Compound	Space group	System	Functional	Remark	Result
wurtzite GaN	#186	indium–manganese defect pair (In_Ga–Mn_Ga), charge 0, spin 2, about Cs symmetry, nucleus: In with 4 N at 2.10 to 2.14 Å, part of the defect, 3.18 Å from the atom with the most spin	HSE	the isotropic part lacks core polarization	¹¹⁵In HFC tensor principal value closest to zero 18.7 MHz; intermediate-magnitude principal value of the ¹¹⁵In hyperfine tensor 18.9 MHz; largest-magnitude principal component of the indium-115 hyperfine interaction 20.6 MHz
ZrHfO₄	#7	aluminum–tungsten defect pair (Al_Hf–W_Hf), polar orthorhombic phase, Hf and Zr in alternate (001) planes, charge -1, spin 1, about C1 symmetry, nucleus: Zr with 7 O at 2.02 to 2.34 Å, 3.41 Å from the atom with the most spin	HSE	not checked against measurements	⁹¹Zr quadrupole coupling constant C_Q -28.8 MHz; asymmetry of the EFG tensor 0.61
reaction Rh(EtCp)(cod)* → Rh(cyclo[CH2CH2CHCHCH2CHCHCH])(EtCp)* + H* on Rh(211) precovered with 11.2 H per nm²	-	1.78 nm² cell, cod: 1,5-cyclooctadiene	optB88-vdW//rev-vdW-DF2	the same calculation in rev-vdW-DF2 missed its lab check on clean surfaces' barriers; the barrier may be too high, as the path starts above the reactants' lowest state	transition-state energy referenced to the vapour-phase reactant -1.09 eV; coverage-induced shift of the transition-state energy from its clean-surface value, both relative to the gas phase 1.53 eV
amorphous In-Zn-O with In:Zn = 1:2	-	In atom (bonded to 5 O; 3.18 Å from the defect) at an O vacancy holding two H (charge +2; as one H on metal and a hydroxyl; the missing O was bonded to 2 In and 1 Zn; nearest metals Zn at 1.9 Å, In at 2.0 Å, In at 2.0 Å, In at 3.2 Å and Zn at 3.9 Å)	r²SCAN	not checked against measurements; a learned potential made the glass; without the cell's charged background, about 0.2 eV higher per unit of positive charge; with the core hole its sign may differ	ΔE_B(In 1s, initial state) with respect to the pristine-film In average -0.14 eV; initial-state ΔBE(In 1s) vs. the same atom without the defect -0.16 eV
elementary step HCl* → Cl* + H* on the Si-terminated CoSi₂(111) surface bearing 9.9 pre-adsorbed Cl per nm²	-	1.12 nm² surface supercell	rev-vdW-DF2	the layer has a lower arrangement that the search missed; the surface itself rearranges; counts from the reactant's rearranged layer; may include a further rebuilding of the surface	Cl-H bond length in the transition state (breaking bond) 1.55 Å; transition-state imaginary-mode wavenumber with immobile slab atoms, sign dropped 780 1/cm; net atomic Bader charges summed over the adsorbate in the transition state -0.27 e; change in forward activation energy on including zero-point energy -0.08 eV
amorphous In2O3	-	O atom (of a hydroxyl; neighbours In at 2.15 Å (which has 5 O), In at 2.17 Å (5 O); H at 0.974 Å; 0.97 Å from the defect) at interstitial H (charge -1; as a hydroxyl; nearest metals In at 2.6 Å, In at 2.7 Å, In at 2.9 Å, In at 3.2 Å and In at 3.2 Å)	LAK on r2SCAN geometries	such values missed their lab check; a learned potential made the glass; metals trap two of the electrons, and in HSE06 such forms are almost never as stable as charge +1; includes a lasting rearrangement of the glass; the sign means little, as η is near 1	¹⁷O C_Q 6.16 MHz; asymmetry η_Q of the quadrupole coupling tensor 0.93
H grain-boundary diffusion in fcc Au along the Σ5 (210)[001] symmetric tilt boundary	-	-	r²SCAN	this method missed its lab check	substitutional H energy relative to the most stable H site there 0.12 eV; interstitial H energy relative to the most stable H site there 0.00 eV
Ga in place of one Si atom 0.4 Å below the Si-terminated ZrSi2(021) surface	-	axes c < a < b	BEEF-vdW on rescaled rev-vdW-DF2 geometries	the same calculation in rev-vdW-DF2 missed its lab check on pure metals	ΔE_sub (Ga from GaH₃(g) − 3/2 H₂(g), Si to Si(s)) -1.33 eV; energy of the impurity at this site relative to the same kind of site 5.3 Å deep (negative means more stable here) -0.25 eV
alpha-CaF₂	-	vacancy–vacancy defect pair (Va_F–Va_F), charge 0, atom: Ca with 6 F at 2.34 to 2.35 Å, 2.4 Å from the defect	r2SCAN ΔSCF	such values missed their lab check, which had only other elements	Ca 2p core-electron binding energy shift (ΔCEBE) relative to the pristine lattice -1.70 eV; initial-state contribution to the Ca 2p core-level shift relative to the perfect crystal -0.29 eV; screening contribution to the Ca 2p binding-energy shift with respect to the pristine crystal -1.41 eV
adsorbate-free W (110) facet	-	C atom (bonded to H and 2 C, and to W of the surface; one of 2 alike) of intact adsorbed Pt(MeCp)Me3, θ = 0.88 nm⁻²	r2SCAN on r2SCAN+rVV10 geometries	partly dissociated, with a bond stretched by over 18%; at best metastable, as a reacted form is lower	ground-state partial charge on C from Bader analysis -0.28 e; Q_Bader of C (final state, incl. core-hole charge) -1.18 e; core-hole-induced increase in the adsorbate's Bader electron count (overestimates CT) 0.87; spread of initial-state C 1s binding-energy shifts over like sites (maximum minus minimum) 0.14 eV
boron-doped amorphous silica (4 B per 15 Si, Si₃₀B₈O₇₂ supercell)	-	one CO2 molecule, at one cell's bottleneck, in a ring of 6 Si, 1 B and 7 O atoms, centred 1.88 Å from the nearest atom of the undisturbed glass, closest contact C to O 2.43 Å	r2SCAN on r2SCAN+rVV10 geometries	not checked against measurements; the glass is a bond-switching model	E_a for permeation (highest transition state on the easiest route through the glass vs. the free gas) 1.35 eV; activation energy for diffusion, from the most stable site to the top of the easiest path through the glass 1.54 eV
rutile SnO₂	-	aluminum–antimony defect pair (Al_Sn–Sb_Sn), charge +1, spin 1/2, about C1 symmetry, nucleus: Sn with 6 O at 2.06 to 2.10 Å, 4.85 Å from the atom with the most spin	r2SCAN on HSE06 geometries	-	net spin within the atom's Voronoi cell 0.000 electrons
reaction cyclo[C(CHC)CCCHCH]* → cyclo[CCCCHCH]* + CHC* on Ru(10-15) precovered with 8.9 O per nm²	-	1.35 nm² surface supercell	r2SCAN+rVV10//rev-vdW-DF2	not checked against measurements; the layer rearranges into a higher form than its reference, and a lower one may exist; the search may have missed a lower arrangement of the layer	surface reaction energy ΔE, each adsorbate in its own cell 1.01 eV
wurtzite AlN	#186	silicon–vacancy defect pair (Si_Al–Va_Al), M_tot = 2 μ_B at q = 0, M_tot = 1 μ_B at q = -1	HISS	such values missed their lab check	free-to-bound emission linewidth at 0 K (electron capture in charge state 0) 0.60 eV; emission FWHM at 0 K for hole capture in charge state -1 0.58 eV
SiC	F-43m	interstitial Li at the Si core of the Lomer edge dislocation, Burgers vector 1/2⟨110⟩, line along ⟨110⟩, glide plane (001), core structure: 5/7 ring, one defect per 12.3 Å of line	r²SCAN	this method missed its lab check in Si; the crystal between the cell's cores is strongly sheared	segregation energy to the dislocation for charge state +1, sign chosen so that positive means attraction 1.65 eV
RuSi	#221	beryllium diffusion via vacancies, substitutional on the Ru site, paired with V_Ru	r²SCAN	-	Bader charge of Be in the lowest-energy configuration 1.53 e; magnetic moment of the beryllium atom in the minimum-energy configuration 0 Bohr magnetons; defect-induced volume change upon relaxation, lowest-energy state -7.3 Å^3; minimum Be-Si distance in the ground state 2.49 Å; minimum Be-Ru distance in the ground state 2.83 Å